Computed values

[HSE12s] Ca2O4V, film with its surfaces parallel to the (010) planes, approximately 14 Å thick, indexed in the ordered unit cell, with Pb on the outermost Ca sites: net magnetic moment μ = 0.14 μB/atom
[AM05] SbScV, film with its surfaces parallel to the (001) planes, approximately 13 Å thick, indexed in the ordered unit cell, with Zr on the outermost Sc sites: work function φ = 3.64 eV
[r2SCAN+D3(BJ)+SOC] monoclinic NbPtS2Se2 in Pm, 2D sheet, layer count 5: near-Fermi-level density of states (DOS, window half-width ≈ 0.2 eV) = 0.517 states/eV per atom
[r²SCAN] monoclinic GeNiPt5Si2 in C2, neutral Si antisite on the Ge site, supercell of 36 atoms: near-Fermi-level density of states (DOS, window half-width ≈ 0.4 eV) = 0.316 states/eV per atom